Substitutional Ge on the Zr site next to substitutional Hf on the Zr site in baddeleyite (zirconium oxide) (charge 0, atom: Ge with 6 O at 1.86 to 2.19 Å, part of the defect) was studied in HSE06 ΔSCF on r²SCAN geometries (remark: such values missed their lab check), where its ΔEB(Ge 2p) relative to Ge_Zr (q = 0) equals 0.01 eV. Substitutional P on the Ge site next to an O vacancy in quartz-type germanium oxide (charge -1, atom: Ge with 3 O at 1.77 to 1.79 Å and 1 Ge at 2.48 Å, 1.4 Å from the defect) was studied in HSE06 ΔSCF on r²SCAN geometries (remark: such values missed their lab check), where its Ge 2p core-level binding energy shift from the defect-free crystal equals -0.76 eV. A Ge atom (bonded to 4 Si at 2.39 to 2.54 Å; 2.3 Å from the defect's centre; 0.5 Å into the Si0.75Ge0.25 from the interface) at a Ge vacancy (charge -1; spin moment 1 μB; 2.1 Å into the Si0.75Ge0.25 from the interface) in a stack of SiO2/strained-Si0.75Ge0.25(001) (in-plane lattice constant of Si) was studied in HSE06 ΔSCF (remark: atoms' shifts narrowly missed their lab check; one small model of the interface; the alloy is an ordered stand-in; the mean of any spin-split line), where its Ge 2p CLS vs. the same atom with the defect absent equals -0.60 eV. Within r²SCAN ΔSCF, substitutional S next to substitutional Sn in germanium (Ge) (at the measured lattice, charge +2, atom: Ge with 3 Ge at 2.45 to 2.46 Å and 1 S at 2.50 Å, 2.5 Å from the defect) (remark: such values missed their lab check; one k-point can split like atoms by about 0.3 eV; less sure, as charge may have moved towards the hole) is found to have a Ge 2p core-level binding energy shift from the defect-free crystal of 0.96 eV and a final-state contribution to the Ge 2p core-level shift relative to the perfect crystal of -0.08 eV. Within HSE06 ΔSCF, a Ge atom (bonded to 3 Ge at 2.55 to 2.64 Å; 0.0 Å from the defect's centre; 0.3 Å into the amorphous GeO2 from the interface) at a Ge dangling bond (backed by three Ge) (charge -1; 0.3 Å into the amorphous GeO2 from the interface) in a stack of GeO2/Ge(001) (model 2) (remark: atoms' shifts narrowly missed their lab check; one small model of the interface) is found to have a Ge 2p CLS vs. the same atom with the defect absent of -1.02 eV. Substitutional F on the C site next to substitutional Ge on the Si site in 4H-silicon carbide (4H polytype, charge +3, on the C site with 4 Si at 1.88 to 1.90 Å and the Si site with 4 C at 1.89 to 1.90 Å, atom: Ge with 3 C at 1.89 Å and 1 F at 2.36 Å, part of the defect) was studied in PBEsol ΔSCF on r²SCAN geometries (remark: such values missed their lab check), where its ΔEB(Ge 2p) relative to Ge_Si (q = 0) equals 1.91 eV. A Ge atom (bonded to 2 Ge at 2.46 Å and 1 Si at 2.46 Å; 3.6 Å from the defect's centre; 4.7 Å into the Si0.5Ge0.5 from the interface) at a Si vacancy (charge -2; 2.1 Å into the Si0.5Ge0.5 from the interface) in a stack of coherently strained Si0.5Ge0.5 on (001) silicon was studied in HSE06 ΔSCF (remark: atoms' shifts narrowly missed their lab check; one small model of the interface), where its Ge 2p BE shift (reference: mean line position inside defect-free Si0.5Ge0.5) equals -0.94 eV. Substitutional Ru on the Si site in zincblende Si0.5Ge0.5 (an ordered alloy, charge 0, atom: Ge with 1 Ru at 2.37 Å and 3 Si at 2.41 Å, 2.4 Å from the defect) was studied in PBEsol ΔSCF on r²SCAN geometries (remark: such values missed their lab check; metastable, as the same atoms form a lower defect; one k-point can split like atoms by about 0.3 eV), where its Ge 2p core-level binding energy shift from the defect-free crystal equals -0.28 eV.